rev-vdW-DF2 gives scission of CH2CO* into CH2C* and O* on the (011) face of IrSi terminated by Si (axes b < a < c) (remark: not checked against measurements) a ΔE_rxn (species adsorbed separately) of 0.86 eV.

optB88-vdW//rev-vdW-DF2 gives the reaction SiBrCH3* → CH3* + SiBr* on Si-terminated TiSi(210) (axes b < c < a) (remark: not checked against measurements) a ΔE_rxn (species adsorbed separately) of 0.70 eV.

optB88-vdW//rev-vdW-DF2 predicts that the reaction (EtCp)* → cyclo[C(CHCH3)CHCHCHCH]* + H* on Ru/Si-terminated CsCl-type RuSi(110) (remark: not checked against measurements) has a ΔE_rxn (species adsorbed separately) of 0.29 eV.

optB88-vdW//rev-vdW-DF2 gives the reaction TiHCpCl2* + H* → TiCpCl2* + H2* on Al-terminated γ-TiAl(110) (remark: this method puts whole depositions too far uphill) a ΔE_rxn (species adsorbed separately) of 0.80 eV.

rev-vdW-DF2//r²SCAN+rVV10 predicts that the reaction [C4H9S]* + Zr(NMe2)4 → NMe2* + [C4H9S]Zr(NMe2)3* (Zr(NMe2)4 = tetrakis(dimethylamido)zirconium) at a full inhibitor layer of butanethiol (bound by BuSH → C4H9S* + ½ H2; 6.1 per nm²) on clean (111) facet of Cu (A = 1.48 nm² per cell) (remark: not checked against measurements; a product has no bond to the surface, and might desorb; a surface atom is drawn up, over an unknown barrier) has a reaction energy from the separated reactants to the adsorbed products of 2.08 eV and an energy of the separated products relative to the separated reactants of 3.98 eV.

ωB97M-V//r²SCAN+rVV10 predicts that the reaction O-H* + SiHCl3 → O-SiHCl2* + HCl on dried a-SiO2 substrate with strained Si exposed at the surface and free OH at 1.4 groups/nm² (A = 1.45 nm² per cell) (remark: not checked against measurements; one patch of a glass that a learned potential made; the slab has a lower form) has a reaction energy from the separated reactants to the adsorbed products of -0.83 eV, an energy of the separated products relative to the separated reactants of -0.60 eV and a gaseous product desorption energy of 0.23 eV.

RPBE//rev-vdW-DF2 gives the CoCl2* + H* → CoCl* + HCl* step on the (100) surface of CoSi with mixed Co/Si termination (remark: this method puts whole depositions too far uphill) a ΔE_rxn (species adsorbed separately) of 1.17 eV.

rev-vdW-DF2 predicts that the surface step NbF* + H* → Nb* + HF* over Si-terminated NbSi2(10-12) (remark: this method puts whole depositions too far uphill; the surface itself rearranges) has a ΔE_rxn (species adsorbed separately) of 2.37 eV.

r²SCAN+rVV10//rev-vdW-DF2 gives the reaction Ni(Cp)* → Ni* + (Cp)* on Al/Ni-terminated NiAl(110) precovered with 12.8 Al per nm² (in-plane cell area 0.94 nm²) (remark: this method puts whole depositions too far uphill; the surface itself rearranges) a ΔE_rxn (species adsorbed separately) of -0.03 eV.

r²SCAN+rVV10//rev-vdW-DF2 predicts that the elementary step Al(CH3)3F* + * → Al(CH3)3* + F* on Al3Ti(110) with Al termination (remark: this method puts whole depositions too far uphill) has a ΔE_rxn (species adsorbed separately) of -0.02 eV.

r²SCAN+rVV10//rev-vdW-DF2 predicts that decomposition of adsorbed CHCHO to adsorbed HCO and adsorbed CH on the Rh(111) surface (remark: not checked against measurements; the slab's lower magnetic state isn't used) has a ΔE_rxn (species adsorbed separately) of -0.43 eV.

HSE06-D3(BJ)//r²SCAN+rVV10 predicts that the reaction N (adatom) + Ge (top layer) → N (top layer) + Ge (adatom) (an adatom's exchange into the top layer) on clean Si(001)-(2×1) with a top layer of Ge (A = 2.36 nm² per surface cell) (remark: not checked against measurements) has a ΔrE of -0.98 eV and a ΔE_rxn, product at the best site found of -1.01 eV.

rev-vdW-DF2//r²SCAN+rVV10 gives the reaction H* + H* → H2(g) (recombinative desorption) at neighbouring atoms of two dimers in one row (Si-H and Sn-H) on otherwise clean Si(001)-(2×1) surface (A = 2.36 nm² per surface cell) (remark: not checked against measurements; a state with two lone dangling bonds may have a lower, spin-polarized form) a reaction energy ΔEr to the isolated products of 0.59 eV and a ΔE(ads. products), pre-desorption reaction energy of 0.82 eV.

rev-vdW-DF2//r²SCAN+rVV10 gives the reaction [C11H19O2]* + MoO2Cl2 → Cl* + [C11H19O2]MoO2Cl* at a full inhibitor layer of 2,2,6,6-tetramethyl-3,5-heptanedione (enol) (bound by Hthd + OH* → C11H19O2* + H2O; 1.8 per nm²), less one molecule per cell, on amorphous Al2O3 with 7.2 OH/nm² (A = 1.11 nm² per cell) (remark: not checked against measurements; in the adsorbed product the ligand only bridges to the surface; one patch of a glass that a learned potential made; the slab has a lower form) a reaction energy from the separated reactants to the adsorbed products of -0.85 eV.

r²SCAN+rVV10//rev-vdW-DF2 predicts that dissociation of adsorbed SiFI2 into SiFI* and I* on Si-terminated t-WSi2(112) (tetragonal) (remark: not checked against measurements; the surface itself rearranges) has a ΔE_rxn (species adsorbed separately) of -0.42 eV.

RPBE//rev-vdW-DF2 gives the reaction Ti(CH2)Cl3* → TiCl3* + CH2* on N/Ti-terminated TiN(100) (remark: this method puts whole depositions too far uphill) a ΔE_rxn (species adsorbed separately) of 1.53 eV.

rev-vdW-DF2 on r²SCAN+rVV10 geometries gives the reaction Si-H + HF → Si-F + H2 of one molecule with one Si-H bond in amorphous hydrogenated silicon nitride (SiN:H) with 20 atomic percent hydrogen (simulation cell Si44N62H26) (scissile bond 1.48 Å, one site picked for a low-lying TS, Si reaction center bound to H (1.48 Å), N (1.71 Å), N (1.76 Å) and N (1.79 Å), departing H bound to 1 Si) (remark: the same calculation in r2SCAN+rVV10 missed its lab check on reaction energies; the glass is a bond-switching model) a final-state energy relative to the free reactant molecule and pristine glass (by-product in the gas phase, negative if exoergic) of -1.39 eV.

rev-vdW-DF2 on r²SCAN+rVV10 geometries gives the reaction B-N + NH3 → B-NH2 + H-N of one molecule with one B-N bond in amorphous SiBCN (hydrogen content 8 at.%, cell composition Si28B24N54C8H10) (average of 3 typical bonds) (remark: the same calculation in r2SCAN+rVV10 missed its lab check on reaction energies; the glass is a bond-switching model; this glass's gap and easiest reactions may be those of defects; at some sites the attacked bond doesn't fully break) an energy of reaction from the separated gas molecule and glass, negative when energetically favored of 0.12 eV.

rev-vdW-DF2//r²SCAN+rVV10 gives the etch step *NbCl2 + *Cl → NbCl3(g) (the Nb is an adatom, and takes Cl from the terrace) on Cl-covered Nb(110) (4.9 Cl atoms per nm² on the terrace) (surface area of 1.23 nm² per cell) (remark: not checked against measurements) a reaction energy with the adsorbed products as the final state of 0.13 eV.

r²SCAN+rVV10//rev-vdW-DF2 predicts that CH2NH2* → CHNH2* + H* on the Si-terminated (10-11) surface of hexagonal MoSi2 (remark: not checked against measurements; the surface itself rearranges) has a ΔE_rxn (species adsorbed separately) of 0.14 eV.

RPBE//rev-vdW-DF2 gives the reaction IrO(cod)* → Ir(cod)* + O* on Ir(211) (cod: 1,5-cyclooctadiene) (remark: this method puts whole depositions too far uphill) a ΔE_rxn (species adsorbed separately) of -0.94 eV.

RPBE//rev-vdW-DF2 predicts that the elementary step CH3CH2CHCH2* + * → CH3CHCHCH2* + H* on Ru(10-11) (remark: not checked against measurements) has a ΔE_rxn (species adsorbed separately) of -0.37 eV.

optB88-vdW//r²SCAN+rVV10 gives the reaction O-H* + SiMe3(NMe2) → O-SiMe3* + HNMe2 (SiMe3(NMe2) = (dimethylamino)trimethylsilane) on hydroxylated monoclinic HfO2(-111), with 2.3 terminal OH and 2.3 bridging OH per nm² (1.31 nm² cell) (remark: not checked against measurements; the reference surface relaxed to a lower form) a reaction energy from the separated reactants to the adsorbed products of -1.50 eV, an energy of the separated products relative to the separated reactants of -1.09 eV and a gaseous product desorption energy of 0.41 eV.

ωB97M-V//r²SCAN+rVV10 predicts that the reaction O-H* + Ru(PhEt)(Et-chd) → O-Ru(Et-chd)(PhEt·H)* (Ru(PhEt)(Et-chd) = (1-ethyl-1,4-cyclohexadiene)(ethylbenzene)ruthenium) on amorphous Ta2O5 with 4.7 OH/nm² (A = 1.27 nm² per cell) (remark: not checked against measurements; one patch of a glass that a learned potential made; the path runs on past a lower product; the slab has a lower form) has a reaction energy from the separated reactants to the adsorbed products of -1.12 eV.